DFT results

| formula | space group | system | functional | empty surface states below conduction bottom [eV] | tensile surface stress averaged over directions [N/m] |
|---|---|---|---|---|---|
| Ca$_{4}$Ru$_{2}$O$_{9}$(100) slab | P2$_{1}$/c | outermost layer a half-occupied layer of Ca, subsurface O and CaO | r²SCAN | 0.24 | 0.5 |
| C4H12N2O10P2V2 | P21/c | (011) surface, ending in O over H | r2SCAN+U+rVV10 | 0.50 | 0.6 |